First-principles data

HfGeO4 (P21212), (010) surface, 10.0 Å film by DFT (r2SCAN) -> computed smallest direct gap 3.523 eV
ordered HfAs0.5P0.5 (P63/mmc, no. 194), (11-20) slab, 3.7 Å thick layer by DFT-LDA (remark: doubtful: it includes the strain energy of another functional's geometry) -> surface formation energy 1.62 J/m2
W3Ta5 (P4/mmm, no. 123), (110) slab, 9.1 Å thick layer by DFT (r2SCAN) -> mean nearest-neighbor separation 2.716 Å, slab thickness between the outermost nuclei 6.753 Å, shortest interatomic distance d_min 2.696 Å
InPt2Mg (P4/mmm, no. 123), Hg atom occupying an In lattice site, on 1 of 8 sublattice sites by DFT (PBEsol) -> density of states within about 0.4 eV of the Fermi energy 0.261 states/eV per atom
Pd2ZrLa, slab model of the (110) surface, with a thickness of about 7 Å, orientation given in the ordered crystal's own axes by DFT (PBEsol) -> work function 3.12 eV
WSTe (Imm2), sheet, 2 layers by GW (G₀W₀@r2SCAN) -> computed smallest direct gap 1.814 eV
Ga3CuTi3 (C2/m, no. 12) by DFT (r2SCAN) -> a-axis lattice constant 10.29 Å, cell parameter along the b axis 3.114 Å, unit-cell parameter c 14.04 Å
Al2CS (P-4m2, no. 115), Hg atom occupying an Al lattice site, on 1 of 16 sublattice sites by DFT (r2SCAN) -> a-axis lattice constant 3.461 Å, unit-cell parameter c 5.184 Å, mean dopant–neighbour distance over the 2 closest atoms 2.272 Å, change in average atomic volume 2.390 %
Al2Pd4Mg3 (P-3m1, no. 164), (10-11) slab, 10.3 Å thick layer by r2SCAN+rVV10 (remark: doubtful: it includes the strain energy of another functional's geometry) -> surface formation energy 1.79 J/m2
Ga2Zn6Mg (Immm, no. 71), (010) slab, 14.9 Å thick layer by DFT (PBEsol) -> density of states within about 0.2 eV of the Fermi energy 0.300 states/eV per atom
Ga4NiRh2La (R-3m, no. 166), (10-10) slab, 3.6 Å thick layer by hybrid DFT (HSE06) -> density of states within about 0.2 eV of the Fermi energy 0.294 states/eV per atom
Ru2BaGe2 (Fddd, no. 70), (100) slab, 11.0 Å thick layer by BEEF-vdW -> density of states within about 0.2 eV of the Fermi energy 0.644 states/eV per atom
Al6Cu3Ni2Co (Cmmm, no. 65), Cd atom occupying an Al lattice site (8-fold site), 16.7% Cd doping by AM05 -> density of states within about 0.4 eV of the Fermi energy 0.339 states/eV per atom, cell spin magnetic moment 0.000 Bohr magnetons, largest on-site spin moment 0.000 Bohr magnetons
OsRb2F2Br4 (C2/m, no. 12), Ga atom occupying an Os lattice site, on 1 of 4 sublattice sites by r2SCAN+D3(BJ)-ATM (remark: doubtful: it includes the strain energy of another functional's geometry) -> substitution energy E_sub -2.50 eV
Zn2HgBeTe4 (I-4, no. 82) by PBEsol0+SOC -> computed largest E_g near the Fermi energy 2.451 eV, computed E_gap (HOMO-LUMO) 2.451 eV
TlMg2 (P-62m, no. 189), (10-10) slab, 14.1 Å thick layer by hybrid DFT (HSE06) (remark: doubtful) -> density of states within about 0.2 eV of the Fermi energy 0.267 states/eV per atom
MoNbSe3Te (Imm2, no. 44) by rev-vdW-DF2 -> density of states within about 0.4 eV of the Fermi energy 0.519 states/eV per atom
Na3Sn2F6Cl (R-3c), Bi substituting for Sn, 1 in 4 by DFT (PBEsol) -> computed E_gap (HOMO-LUMO) 0.000 eV
Cu2Pt3W (P4/mmm, no. 123) by r2SCAN-L -> density of states within about 0.2 eV of the Fermi energy 0.571 states/eV per atom
W2Ca3BaO6F8 (P1, no. 1) by DFT (r2SCAN) (remark: doubtful: it includes the strain energy of another functional's geometry) -> formation enthalpy -3.38 eV/atom
SnSrS3 (R-3, no. 148), (11-20) slab, 13.6 Å thick layer by HSEsol -> computed band gap 2.15 eV
Zn5SSe2Te2 (Cm) by Stillinger-Weber (force field) (remark: without LO-TO splitting) -> highest phonon wavenumber at q = 0 (without LO–TO splitting) 423 cm⁻¹
HfK2HF5 (Amm2, no. 38) by DFT (PBEsol) (remark: doubtful) -> m_h* (harmonic average over directions) 7.283 mₑ
HfZrS2Se2 (Cm), sheet, 1 layer by rVV10 (remark: doubtful) -> electron effective mass m* 0.44 mₑ
Ag2Au4Pd5 (P-1, no. 2) by r2SCAN+SOC (remark: doubtful: it includes the strain energy of another functional's geometry) -> formation enthalpy -0.12 eV/atom
WTa2Zr2C5 (Cm, no. 8) by optB88-vdW -> density of states within about 0.4 eV of the Fermi energy 0.301 states/eV per atom
MgSO4 (I-4), V substituting for S, 1 in 4 by DFT (r2SCAN) -> 589 nm reflectivity 5.346 %, refractive index at 589 nm 1.600, optical extinction coefficient at a wavelength of 589 nm 0.036, refractive index at 193 nm 1.517, optical extinction coefficient at a wavelength of 193 nm 0.176
Co3Ti (C2/m, no. 12), Hf atom occupying a Ti lattice site (site 1 of 2), on 1 of 9 sublattice sites by DFT (r2SCAN) (remark: doubtful) -> substitution energy E_sub 0.40 eV
Al3AsSb2 (I-4m2) by hybrid DFT (HSE06) -> a-axis lattice constant 4.251 Å, unit-cell parameter c 18.00 Å, mass per unit volume 4.079 g/cm3, mean nearest-neighbor separation 2.582 Å, shortest interatomic distance d_min 2.519 Å
Ni2Co5, slab model of the (001) surface, ~11 Å thick ({210} of the parent cubic lattice), outermost Co replaced by Fe by DFT (PBEsol) -> mean nearest-neighbor separation 2.392 Å, geometric thickness (center to center of the outermost atoms) 9.819 Å, substituent–host NN distance in the slab 2.338 Å
SnGeSb4Te8 (Pm), sheet, 2 layers by rVV10 (remark: doubtful) -> work function 5.26 eV
SnLaMg (P4/nmm, no. 129) by DFT (r2SCAN) -> density of states within about 0.2 eV of the Fermi energy 0.859 states/eV per atom